DFT results

With HSE, we obtain for Ti3Pt (Pm-3n, No. 223) (ε_biax = +2% in the (111) plane, all other strains zero) a DOS near EF (about ±0.2 eV) of 0.884 states/eV per atom, a strain energy Es of 13.95 meV/atom and an average in-plane normal stress (+ tensile, − compressive) of 6.675 GPa.
Calculations on TiSi5C6 (P3m1, No. 156) with rev-vdW-DF2 yield an electron band mass of 0.51 m₀.
Calculations on GaAl6P4As3 (R3m, No. 160) with r²SCAN yield a static relative permittivity of 10.
With GGA-PBEsol, we obtain for Lu6In3PN2 (C2/m, No. 12) (remark: without LO-TO splitting) an ω_max(Γ) of 421 cm⁻¹.
With HISS+SOC, we obtain for IrPdO2 (R-3m, No. 166) a volume per atom of 12 Å³ per atom.
Calculations on KGaO2 (P63/mmc, No. 194) with r2SCAN+D3(BJ)-ATM yield a heat of formation of -1.9 eV/atom.
Calculations on Fe2RuZn3 (P4/mmm, No. 123) (lattice parameters set to Fe2RuAl3 values) with GGA-PBEsol yield a lowest q = 0 optical phonon frequency ν_opt (minus sign if imaginary) of 132.2 cm⁻¹.
Calculations on scheelite-type YVO4 with HSE12 yield a calculated minimum vertical band gap of 4.917 eV. When YVO4 (I41/amd) is measured, the band gap is 3.8 eV.